First-principles data

r2SCAN run on BaGeSi (space group #31) finished: net magnetic moment μ = 0.00 μ_B/atom
HSE06 run on SnS2 (space group #164) finished: net magnetic moment μ = 0.00 μ_B/atom
r2SCAN+rVV10 run on In4AsP3 (space group #38) finished: net magnetic moment μ = 0.00 μ_B/atom
r2SCAN run on Ta3Na2S6 (space group #155) finished: net magnetic moment μ = 0.00 μ_B/atom
r2SCAN+rVV10 run on In2SrAsP (space group #62) finished: net magnetic moment μ = 0.00 μ_B/atom
r2SCAN+rVV10 run on Be2SrB (space group #12) finished: net magnetic moment μ = 0.00 μ_B/atom
r2SCAN+rVV10 run on fcc Sn finished: net magnetic moment μ = 0.00 μ_B/atom
r2SCAN+U run on K4ZnMnV4O14 (space group P42/m) (remark: the magnetic order is undecided) finished: net magnetic moment μ = 0.00 μ_B/atom
r2SCAN+rVV10 run on Ga2Si3Se2 (space group #164) finished: net magnetic moment μ = 0.00 μ_B/atom
r2SCAN+U run on brannerite-type V2MgO6 (space group #12) finished: net magnetic moment μ = 0.00 μ_B/atom
r2SCAN run on Fe6Ta4TiSb5 (space group #160) finished: net magnetic moment μ = 0.06 μ_B/atom
r2SCAN run on RbAgCuTaTe4 (space group Ama2) finished: net magnetic moment μ = 0.00 μ_B/atom
r2SCAN+rVV10 run on InMgBaLiTe3 (space group #160) finished: net magnetic moment μ = 0.00 μ_B/atom
r2SCAN run on LiSc3Zr4Tc16 (space group P3m1) finished: net magnetic moment μ = 0.00 μ_B/atom
r2SCAN run on AgO (space group #13) finished: net magnetic moment μ = 0.00 μ_B/atom
r2SCAN run on Pd3H2 (space group #167) finished: net magnetic moment μ = 0.00 μ_B/atom